- SrScSb [P4/nmm, tetragonal]: r²SCAN+SOC (remark: doubtful: it includes the strain energy of another functional's geometry) enthalpy of formation -0.93 eV atom⁻¹
- Ir2BiO6 [P-31m]: r2SCAN (remark: not the ground state) atomic volume 12.8 Å³/atom